Within DFT (LDA), Ga5P2As2Sb (space group I-4m2) is found to have a S-wave velocity of the polycrystalline material of 2.977 km/s and an elastic Debye temperature θD of 350.6 K.
B2 RhAl was studied in DFT-r2SCAN, where its S-wave velocity of the polycrystalline material equals 3.599 km/s and its elastic Debye temperature θD equals 505.7 K.